Computed values

- substrate-free HfO2 film 6 cation layers thick, cut parallel to the (001) plane of the monoclinic P21/c crystal, H2O adsorbed on both faces, 4 per 26 Å² on each: r2SCAN on r2SCAN+rVV10 geometries (remark: the same calculation in r2SCAN+rVV10 missed its lab check) specific surface energy (mean of both faces, relative to the crystal and free H2O at 0 K) -0.95 J m⁻², ΔE per adsorbed H2O with respect to the clean film (negative when adsorption is favored) -1.116 eV
- Pca2_1 ZrO2 (011) slab in vacuum (8 cation layers), c as polar axis, positive polar surface decorated with Cl⁻ and negative one with H⁺, areal density 1 per 38 Å² each: PBEsol on r2SCAN+rVV10 geometries (remark: not checked against measurements) specific surface energy (mean of both faces, relative to the crystal and free HCl at 0 K) 0.97 J m⁻², relative energy ΔE taking the bulk m-phase (P21/c) and isolated HCl at 0 K as zero 339.9 meV per cation, polymorph energy of the bulk from which the slab was cut, measured from the monoclinic (P21/c) bulk 52.3 meV per cation
- a free-standing (011) film of 6 cation layers cut from polar orthorhombic (Pca21) Hf0.5Zr0.5O2, polar axis c, Hf and Zr in alternate planes, 1×2 cell, with 1 × (O²⁻ added on the positive face and O²⁻ taken off on the negative face) per 75 Å² cell: LDA on r2SCAN+rVV10 geometries (remark: not checked against measurements) specific surface energy (mean of both faces) 1.74 J m⁻², energy difference E − Em (m: bulk monoclinic P21/c phase) 722.9 meV per cation, polymorph energy of the bulk from which the slab was cut, measured from the monoclinic (P21/c) bulk 43.3 meV per cation, energy change relative to the bare film per pair of surface charges added (negative = favorable) -2.417 eV, vacuum level offset ΔE_vac (positive polar face minus negative polar face) 0.26 eV